DFT results

When Sc3V3CH (Cm) is calculated with r²SCAN (remark: the magnetic order is undecided), the magnetic moment is 0.12 μB per atom.
We ran r²SCAN on Ag4CdFe2SnO8 (P1) and found that its magnetic moment is 0.00 μB per atom.
When InAsSe3 (Fdd2) is calculated with r²SCAN+rVV10, the magnetic moment is 0.00 μB per atom.
When FeI (F-43m) is calculated with r²SCAN+U+rVV10, the magnetic moment is 0.00 μB per atom.
When NiTiTe4 (P3m1) is calculated with r²SCAN+rVV10, the magnetic moment is 0.00 μB per atom.
We ran r²SCAN+rVV10 on bromargyrite (silver bromide) and found that its magnetic moment is 0.00 μB per atom.
When ZnCr2ZrSe6 (Cm) is calculated with r²SCAN+rVV10 (remark: the magnetic order is undecided), the magnetic moment is 0.60 μB per atom.
When Ti3VN5 (Cm) is calculated with GGA-PBEsol, the magnetic moment is 0.00 μB per atom.
When Hf7Si (P21/m) is calculated with r²SCAN, the magnetic moment is 0.00 μB per atom.
When Na6Cd2O2(O2)3 (P3m1) is calculated with r²SCAN+rVV10, the magnetic moment is 0.00 μB per atom.
We ran r²SCAN on CuScO (P3) and found that its magnetic moment is 0.00 μB per atom.
When Mg11Ti4O16 (C2) is calculated with r²SCAN+U, the magnetic moment is 0.00 μB per atom.
We ran r²SCAN+U on SrMnZr2O6 (R3) and found that its magnetic moment is 0.00 μB per atom.
When SrMn2PtTe6 (C2/m) is calculated with r²SCAN (remark: the magnetic order is undecided), the magnetic moment is 0.00 μB per atom.
We ran r²SCAN on KLaSi (P21/m) (remark: the magnetic order is undecided) and found that its magnetic moment is 0.03 μB per atom.
When Lu2O3 (P42/nmc) is calculated with r²SCAN+rVV10, the magnetic moment is 0.00 μB per atom.
When Sr7Sc6ZrO18 (R-3) is calculated with r²SCAN, the magnetic moment is 0.00 μB per atom.
When TiMnFeAl (F-43m) is calculated with r²SCAN, the magnetic moment is 1.02 μB per atom.
When Ir2WTe6 (C2/c) is calculated with r²SCAN+rVV10, the magnetic moment is 0.00 μB per atom.
When SrZr3CS5 (Pbam) is calculated with r²SCAN, the magnetic moment is 0.00 μB per atom.
When FeCo2Al4 (R-3m) is calculated with r²SCAN, the magnetic moment is 0.36 μB per atom.
We ran r²SCAN on La2Mg3Ge3 (Pbam) and found that its magnetic moment is 0.00 μB per atom.
When NiPdF4 (P4/mmm) is calculated with r²SCAN+U, the magnetic moment is 0.00 μB per atom.
When Th3Mo2N7 (Pm) is calculated with r²SCAN, the magnetic moment is 0.00 μB per atom.